We ran GFN1-xTB (tight binding) on C2 Ge4 Si5 Sn1 in P1, no. 1 and found that its density of states N(E) averaged over approximately E_F ± 0.4 eV is 0.258 states/eV per atom.
We ran HSE on Cd substituting for Mg in Mg2Pd5Al in Pbam (1 in 8) and found that its density of states N(E) averaged over approximately E_F ± 0.4 eV is 0.185 states/eV per atom.
When a Hg atom occupying an Al lattice site (HgAl) (next to 3 Ir, 2 Ni and 3 Rh) in Al3 Ir1 Ni1 Rh1 in P3m1, no. 156 (1 in 18) is calculated with GGA-PBEsol, the density of states N(E) averaged over approximately E_F ± 0.4 eV is 0.494 states/eV per atom.
We ran HSEsol on a Bi atom occupying a Sb lattice site (BiSb) in Hf3 Sb1 in P1, no. 1 (1 in 8) and found that its density of states N(E) averaged over approximately E_F ± 0.4 eV is 0.471 states/eV per atom.
We ran r2SCAN+SOC on a P atom occupying a N lattice site (PN) (site 3 of 4) in C1 N4 Nb1 W4 in P3m1, no. 156 (8.33% P) and found that its density of states N(E) averaged over approximately E_F ± 0.4 eV is 0.389 states/eV per atom.
When a S atom occupying a Te lattice site (STe) in Cu1 Te2 Zr6 in P31m, no. 157 (1 in 12) is calculated with r²SCAN, the density of states N(E) averaged over approximately E_F ± 0.4 eV is 0.613 states/eV per atom.
When a neutral H interstitial in MgSc2Ni in P4/mmm (32-atom cell) is calculated with HSE, the density of states N(E) averaged over approximately E_F ± 0.4 eV is 0.516 states/eV per atom.
When a Ni atom occupying a Ge lattice site (NiGe) in Ge2 Ta1 in P3212, no. 153 (1 in 18) is calculated with HSE (remark: doubtful: the average over energy may be far from the value at the Fermi level itself, and can even change the other way), the density of states N(E) averaged over approximately E_F ± 0.4 eV is 0.253 states/eV per atom.
We ran GGA-PBEsol on neutral Al on the Ni site (AlNi) in Al1 Mg1 Ni1 Ru1 in F-43m, no. 216 (32-atom cell) and found that its density of states N(E) averaged over approximately E_F ± 0.4 eV is 0.344 states/eV per atom.
We ran HSE on Ir2 Lu1 Ti2 in Fmmm, no. 69 and found that its density of states N(E) averaged over approximately E_F ± 0.4 eV is 0.659 states/eV per atom.
When an Y atom occupying a Sc lattice site (YSc) in Ni4 Pd1 Sc1 in F-43m, no. 216 (1 in 4) is calculated with HSE, the density of states N(E) averaged over approximately E_F ± 0.4 eV is 0.682 states/eV per atom.
When Cu1 Sr1 in Pnma, no. 62 is calculated with r²SCAN, the density of states N(E) averaged over approximately E_F ± 0.4 eV is 0.538 states/eV per atom.
When Ba3 Mg4 Sr1 in P4/mmm, no. 123 is calculated with SCAN+rVV10, the density of states N(E) averaged over approximately E_F ± 0.4 eV is 0.939 states/eV per atom.
We ran r²SCAN on a Fe atom occupying a Co lattice site (FeCo) in Co1 F6 Mg1 Tl2 in Fm-3m, no. 225 (1 in 4) and found that its density of states N(E) averaged over approximately E_F ± 0.4 eV is 0.207 states/eV per atom, its spin polarisation of the electronic states near the Fermi level is -100 %, its net magnetic moment of the simulation cell (spin only) is 13 μ_B and its largest local magnetic moment (spin contribution) is 3.810 μ_B.
We ran r2SCAN+SOC on Al3 Ga2 Ni1 Sc3 in P31m, no. 157 and found that its density of states N(E) averaged over approximately E_F ± 0.4 eV is 0.295 states/eV per atom.
When Au1 C2 Nb4 Zn1 in P-6m2, no. 187 is calculated with MS-B86bl, the density of states N(E) averaged over approximately E_F ± 0.4 eV is 0.469 states/eV per atom.
We ran HSE03 on Pt3 Ru1 Si4 Zr2 in P-4m2, no. 115 and found that its density of states N(E) averaged over approximately E_F ± 0.4 eV is 0.278 states/eV per atom.
We ran HISS on fluorite-type CoSi2 in Fm-3m, no. 225 and found that its density of states N(E) averaged over approximately E_F ± 0.4 eV is 0.247 states/eV per atom.
We ran HSE on a neutral Zn vacancy (7-fold site) in Ba2Zn6Sn3 in P31m (33-atom cell) (remark: doubtful: the average over energy may be far from the value at the Fermi level itself, and can even change the other way) and found that its density of states N(E) averaged over approximately E_F ± 0.4 eV is 0.256 states/eV per atom.
We ran LDA on a Li atom occupying a Si lattice site (LiSi) in Ru2 Si1 in Pnma, no. 62 (1 in 8) and found that its density of states N(E) averaged over approximately E_F ± 0.4 eV is 0.887 states/eV per atom.
When Al1 Co4 Ga3 in P4/mmm, no. 123 is calculated with r²SCAN, the density of states N(E) averaged over approximately E_F ± 0.4 eV is 0.558 states/eV per atom.
We ran r²SCAN on In3GaBi4 in P-43m and found that its density of states N(E) averaged over approximately E_F ± 0.4 eV is 0.419 states/eV per atom.
We ran TPSS on Y substituting for Ba in BaRh3Ge2 in P6/mmm (1 in 6) and found that its density of states N(E) averaged over approximately E_F ± 0.4 eV is 0.355 states/eV per atom.
We ran GGA-PBEsol on a neutral Mo monovacancy (VMo) in B4 Mo2 Ti3 W1 in Amm2, no. 38 (30-atom cell) and found that its density of states N(E) averaged over approximately E_F ± 0.4 eV is 0.466 states/eV per atom.